CaY2H4O2 (I4/mmm) by r²SCAN -> average volume per atom 13 Å3/atom
chalcopyrite lithium gallium ditelluride by DD-r²SCANH with spin-orbit coupling -> excess of the smallest direct bandgap over the fundamental bandgap at the DD-r2SCANH level 0.19 eV